Computed values

[r²SCAN] monoclinic Ge3Si5 (#8): shortest Ge–X distance (X in the first shell) = 2.384 Å, largest Ge–ligand distance in the first coordination shell = 2.444 Å
[PBEsol] hexagonal GaInBi2O6 (#187): mass density = 8.085 g/cm3, avg. NN distance r_NN = 2.091 Å, a-axis length = 3.674 Å, lattice constant c = 12.27 Å, mean bond length between the Bi site and its 6 nearest neighbours = 2.381 Å
[PET-OMAD-S+D3(BJ) (machine-learned potential)] Li2AsBiO6 (R3): Hill shear modulus = 38.57 GPa, VRH-averaged elastic modulus E = 100.0 GPa, single-crystal elastic constant C11 = 224.1 GPa, single-crystal elastic constant C12 = 95.62 GPa, single-crystal elastic constant C13 = 19.70 GPa, single-crystal elastic constant C33 = 105.2 GPa
[PBE] tetragonal Cs2Ge2Cl3I3 (#115): calculated band gap = 0.4 eV